Calculated properties

Within r2SCAN on HSE06 geometries, substitutional Ir on the Al site (Ir_Al) in AlN (aluminum nitride) (charge +1, spin 1/2, about C1 symmetry, nucleus: Al with 4 N at 1.88 to 1.89 Å, 3.23 Å from the atom with the most spin) is found to have an e²qQ/h of ²⁷Al of 2.66 MHz and a net unpaired spin inside the atomic Voronoi polyhedron of 0.013 electrons.